Calculated properties

wurtzite aluminium nitride [#186], Pt substitutional on Al, charge 0, spin 3/2, about C3v symmetry, nucleus: Pt with 4 N at 2.09 to 2.10 Å, part of the defect and with the most spin by PBEsol on HSE06 geometries (remark: transition-metal guests' couplings missed their lab check; much of the isotropic part may be the PAW potential's error; the orbital term is left out, and may be large) → isotropic ¹⁹⁵Pt hyperfine coupling a -567 MHz